Calculated properties

Formula & System & Theory & Restoring force on N at 6.34 fs [eV/Å] & Restoring force on N at 12.65 fs [eV/Å] & Restoring force on N at 18.67 fs [eV/Å] & Restoring force on N at 26.6 fs [eV/Å] & Restoring force on N at 37.5 fs [eV/Å] & Restoring force on N at 51.65 fs [eV/Å] \\
\hline
clean TiN(100) & recoil ejection of N from the surface, kick 50° from the outward normal at a random open azimuth to the N atom, which has 5 N-Ti bonds to the surface and is outermost, 0.71 nm² cell at 0 K, one trajectory after a recoil of 12.61 eV & r2SCAN molecular dynamics & 0.25 & 0.63 & 3.15 & 2.89 & 1.35 & 0.44 \\